mono-H-terminated Ge(110), one H per top-layer Ge, etch step Cl2(g) → Cl (on a further H) + Cl (on the site's own Ge and its neighbour Ge), with the surface's Ge-Ge (the named bond) and Ge-Ge and Ge-H parted, which frees HCl (the first reaction of Cl2 near the Ge-Ge back bond of (*Ge)(*GeH)GeCl2; once the site has reacted with 1 HCl), A = 1.36 nm² per surface cell by rev-vdW-DF2//r2SCAN+rVV10 (remark: r2SCAN+rVV10 missed its lab check on barriers; a lower path may exist; another bond may react more easily) => E_a from the adsorbed state 0.20 eV, TS energy relative to separated reactants -0.09 eV, reverse reaction barrier 1.59 eV, overall barrier height, max(E_j − E_i) for state j after state i 0.20 eV
bare HfO2(-111) (monoclinic), reaction NH3 → NH2* + H* (dissociative adsorption), lateral cell size 1.31 nm² by HSE06-D3(BJ)//r2SCAN+rVV10 (remark: r2SCAN+rVV10 missed its lab check on barriers) => activation energy E_a measured from the adsorbed state 0.67 eV, E_TS relative to the separated reactants -0.73 eV, E_a,rev 0.04 eV
(000-1)-oriented 4H-SiC in which every outermost carbon atom carries one hydrogen atom, etch step (*Si)3CH + H(g) → (*Si)2CH2 + *Si• (H• breaking the C-Si back bond, from the C side), 0.98 nm² slab model by RPBE//r2SCAN+rVV10 (remark: r2SCAN+rVV10 missed its lab check on barriers; a lower path may exist; on the hexagonally stacked one of this polytype's two terraces; semilocal DFT tends to lower or remove radicals' barriers) => E_a (from the adsorbed state) 0.99 eV, barrier height relative to the separated reactants 1.07 eV, E_a,rev 0.66 eV, E_a,overall (largest value of later-state energy minus earlier-state energy) 1.07 eV
a-SiO2 with an areal fluorine density of 4.1×10¹⁴ cm⁻², etch step (*O)SiF3 + F(g) → *O• + SiF4(g) (F• breaking the last Si-O back bond, from the Si side; once the site has reacted with 1 HF), initial Si site coordination: 3 F at 1.56/1.56/1.57 Å + 1 O at 1.60 Å, A_cell = 1.45 nm² by HSE06-D3(BJ)//r2SCAN+rVV10 with a ωB97M-V cluster correction (remark: r2SCAN+rVV10 missed its lab check on barriers; one patch of a glass that a learned potential made; one site of one small amorphous model; semilocal DFT tends to lower or remove radicals' barriers; the surface is metastable, as it has a lower form) => E_a from the adsorbed state 0.04 eV, TS energy relative to separated reactants 0.03 eV, barrier for the reverse step, starting from the adsorbed products 0.85 eV, overall activation energy with desorption included, taken as the largest climb from any state to a later one 0.29 eV
clean (110)-oriented GaAs surface, reaction H2Se(g) → SeH* + H* (dissociative adsorption; SeH goes to the Ga atom and H to the As atom) at two bonded surface atoms (bare Ga and bare As), lateral cell area of 1.35 nm² by HSE06-D3(BJ)//r2SCAN+rVV10 (remark: r2SCAN+rVV10 missed its lab check on barriers) => E_a from the adsorbed state 0.84 eV, transition state energy with respect to the isolated reactants -0.19 eV, E_a,rev 1.09 eV
α-Al2O3(0001) hydroxylated to 15.3 bridging OH/nm², reaction O-H* + (O)2Zr(NMe2)2* → (O)3Zr(NMe2)* + HNMe2 (later ligand exchange; following O-H* + Zr(NMe2)4 → O-Zr(NMe2)3* + HNMe2 and then O-H* + O-Zr(NMe2)3* → (O)2Zr(NMe2)2* + HNMe2; the grafted Zr is bonded to two O and one OH of the surface), lateral cell size 1.37 nm² by r2SCAN+rVV10 (remark: this method missed its lab check on barriers) => barrier height ΔE‡ 0.08 eV, ΔE‡_rev (adsorbed products → TS) 0.98 eV, effective barrier with desorption included (largest climb from any state to a later one along the reaction path) 1.02 eV
NH2/NH-terminated β-Si3N4(0001) (6.0 NH2/nm², 6.0 NH/nm²), etch step (*N)2SnF2 + HF(g) + H2O(g) → (*N)SnF3···*NH + H2O(g) (HF adding across the Sn-N back bond, with H2O as the proton's relay; once the site has reacted with 1 HF; Sn in place of the reacting Si atom; the site also has a dative bond to *NH2), 1.50 nm² slab model by RPBE//r2SCAN+rVV10 (remark: r2SCAN+rVV10 missed its lab check on barriers; a proton is already shared or passed in the adsorbed state) => E_a (from the adsorbed state) 0.95 eV
Si(100)-(2×1), with one H on each dimer atom, reaction Si-H* + Sb(NMe2)3 → Si-Sb(NMe2)2* + HNMe2 (ligand exchange on a hydrogen-ended surface), 1.18 nm² cell by rev-vdW-DF2//r2SCAN+rVV10 (remark: not checked against measurements) => E_a from the adsorbed state 0.45 eV, transition state energy with respect to the isolated reactants -0.13 eV, ΔE‡_rev (adsorbed products) 0.45 eV